Crystal & Symmetry & Method & Remark & Result \\
\hline
tetragonal Sr$_2$Pd$_4$SnSb$_3$ & P-4m2, no. 115 & r2SCAN & - & plasma frequency ω$_p$ 4.55 eV; root mean square (RMS) electron velocity on the Fermi surface 6.22 ×10⁵ m/s; bulk resistivity × electron mean free path 15.3 ×10⁻¹⁶ Ω m²; ħω_p,min 3.48 eV; maximum plasma frequency 5.01 eV; resistivity–mean free path product along the best axis 13.0 ×10⁻¹⁶ Ω m² \\
tetragonal LaPdAlN & P4/nmm, no. 129 & r2SCAN & metallic, and in good metals electrons carry most of the heat & K/G 2.34; longitudinal speed of sound 5.31 km/s; shear sound velocity 2.77 km/s; average acoustic velocity 3.10 km/s; θ$_{Debye}$ 355 K; minimal lattice thermal conductivity (k$_{min}$) 0.90 W/m·K \\
cubic Co$_{21}$B$_6$Sb$_2$ & Fm-3m, no. 225 & r2SCAN & - & reflectivity for light of wavelength 450 nm 51 %; reflectivity for light of wavelength 550 nm 54 %; reflectivity for light of wavelength 633 nm 56 %; reflectivity for light of wavelength 650 nm 57 % \\
orthorhombic SrAg$_2$SiSe$_4$ & I222, no. 23 & r²SCAN+rVV10 & - & pressure coefficient of the band gap dE_g/dP -36.8 meV/GPa; computed band gap volume deformation potential 1.60 eV; computed derivative of the smallest direct gap with respect to ln V 1.92 eV; bulk modulus 43.5 GPa \\
CsCr(NH3)6(ClO4)2Cl2 & R-3 & r²SCAN+U+rVV10 & - & B$_0$ 22 GPa \\
monoclinic Tl$_3$Bi$_2$SbSe$_6$ & C2/m, no. 12 & r²SCAN+rVV10 shifted to the HSE06 gap & - & refractive index approximately perpendicular to (001) at a wavelength of 589 nm 5.23; refractive index at 589 nm in a direction 8° from the a axis 5.32; refractive index n$_b$ at 589 nm 5.33 \\
triclinic C$_{11}$H$_6$AgNO$_4$ & P-1, no. 2 & r²SCAN+rVV10 & - & 4d orbital population per Ag atom (occupied states) 9.9; band center ε_4d − E$_{VBM}$ of occupied Ag states -1.43 eV; 2p orbital population per C atom (occupied states) 2.5; band center ε_2p − E$_{VBM}$ of occupied C states -5.24 eV; 2p orbital population per O atom (occupied states) 4.6; band center ε_2p − E$_{VBM}$ of occupied O states -3.97 eV \\
orthorhombic CsScUSe$_5$ & Cmcm, no. 63 & r²SCAN+rVV10 & - & mean Bader effective charge Q$_B$ of Cs 0.80 e; mean Bader effective charge Q$_B$ of Sc 1.81 e; mean Bader effective charge Q$_B$ of U 1.95 e; mean Bader effective charge Q$_B$ of Se -0.91 e \\
Cr2Ti5O13 & P-1 & r²SCAN+U & - & effective mass of electrons 2.00 mₑ \\
tetragonal MoCrAl & I4mm, no. 107 & r2SCAN & - & electronic density of states at the Fermi level N(E$_F$) 0.24 per eV per atom \\
monoclinic Li$_2$CaHfSe$_4$ & P2/m, no. 10 & r²SCAN shifted to the HSE06 gap & - & static refractive index n(0) 2.58; electronic contribution to the dielectric constant 6.68; real part of the complex refractive index at 589 nm 2.81; birefringence Δn at long wavelengths 0.190; birefringence Δn at 589 nm 0.265; photon energy at which the direct absorption coefficient reaches 1 μm⁻¹ 1.74 eV \\
tetragonal MoFeNi$_2$ & I4/mmm, no. 139 & r2SCAN & - & mean Bader effective charge Q$_B$ of Mo 0.56 e; mean Bader effective charge Q$_B$ of Fe 0.21 e; mean Bader effective charge Q$_B$ of Ni -0.39 e \\
monoclinic C$_{19}$H$_{14}$BrNO$_5$ & P2$_1$, no. 4 & r²SCAN+rVV10 & - & V/N 10.2 A^3/atom \\
Ca2Pd17 & R-3m & r2SCAN & - & energy width ΔE of the hyperbolic window 0.00 eV; ⟨ε$_2$^inter⟩ (800–2500 nm) 51 \\
C18H24N2O10S2 & P-1 & r²SCAN+rVV10 & - & VB1–VB2 splitting 0.51 eV \\
orthorhombic Ru$_2$Si & Pnma, no. 62 & r2SCAN & - & N_4d(E$_F$) of Ru in states/(eV·Ru atom) 0.97; N_3p(E$_F$) of Si in states/(eV·Si atom) 0.11 \\
Cs3CuHg2F9 & C2/m & HSE06 & - & computed band gap E$_g$ 2.66 eV \\
rhombohedral Hf$_3$Ru$_4$Al & R-3m, no. 166 & r2SCAN & metallic, and in good metals electrons carry most of the heat & K/G 2.06; longitudinal speed of sound 5.28 km/s; shear sound velocity 2.87 km/s; average acoustic velocity 3.20 km/s; θ$_{Debye}$ 378 K; minimal lattice thermal conductivity (k$_{min}$) 0.97 W/m·K \\
tetragonal CaCoN & P4$_2$/mmc, no. 131 & r2SCAN & - & 3d orbital population per Co atom (occupied states) 7.7; band center ε_3d − E$_{VBM}$ of occupied Co states -2.13 eV; 2p orbital population per N atom (occupied states) 4.6; band center ε_2p − E$_{VBM}$ of occupied N states -4.16 eV \\
CuFeS4 & P2/m & r2SCAN & - & mean Bader effective charge Q$_B$ of Cu 0.67 e; mean Bader effective charge Q$_B$ of Fe 0.85 e; mean Bader effective charge Q$_B$ of S -0.38 e \\
tetragonal Ba$_2$Pt$_4$GeAs$_3$ & P-4m2, no. 115 & r2SCAN & - & electronic density of states at the Fermi level N(E$_F$) 0.55 per eV per atom \\
ReIr3 & P63/mmc & r2SCAN & - & absorption cross section per particle volume (C$_{abs}$/V) for a small sphere immersed in water, 400 to 700 nm 6.9 μm²/μm³; absorption cross section per particle volume (C$_{abs}$/V) for a small sphere immersed in water, 700 to 1350 nm 4.0 μm²/μm³ \\
hexagonal La$_5$CuBi$_3$ & P6$_3$/mcm, no. 193 & r²SCAN+rVV10 & - & 6s orbital population per Bi atom (occupied states) 1.6; bismuth 6s band centre (filled states only, Fermi level at zero) -10.83 eV; 6p orbital population per Bi atom (occupied states) 3.6; bismuth 6p band centre (filled states only, Fermi level at zero) -2.40 eV \\
tetragonal Ca$_2$AgBi & P4/mmm, no. 123 & r²SCAN+rVV10 & - & absorption cross section per particle volume (C$_{abs}$/V) for a small sphere immersed in water, 400 to 700 nm 24 μm²/μm³; absorption cross section per particle volume (C$_{abs}$/V) for a small sphere immersed in water, 700 to 1350 nm 6.6 μm²/μm³ \\